Calculations on 2H delafossite AuAlO$_{2}$(10$\bar{1}$1) surface (terminated by O (out of AuO), with Al beneath, from the bulk band edges) with hybrid DFT (HSE06) yield an ionization potential (IP) of 7.2 eV.
Calculations on Sn replacing As (SnAs) in Rb$_{2}$AgAs$_{3}$Se$_{6}$ in P2$_{1}$/c (Wyck. 4e, frac. coords [0.34, 0.54, 0.37]) with r²SCAN+rVV10 with HSE06 band edges yield a number of unpaired spins in charge state +1 of 0.00, a number of unpaired spins in charge state 0 of 1 and a number of unpaired spins in charge state -1 of 0.00.
Calculations on Mg$_{2}$Ga(10$\bar{1}$1) surface in P$\bar{6}$2c (Mg-terminated, with Ga beneath) with DFT (r2SCAN) yield a vacuum work function of 3.8 eV.
Calculations on N replacing S (NS) in Na$_{2}$Cu$_{4}$S$_{3}$ in C2/m (4i site, fractional coordinates 0.35, 0, 0.46, growth regime where this defect forms most readily) with r²SCAN with HSE06 band edges yield a formation energy E$_{f}$ of the defect with charge 0 for a Fermi level at the top of the valence band of 3.40 eV and a formation energy E$_{f}$ of the defect with charge -1 for a Fermi level at the top of the valence band of 3.43 eV.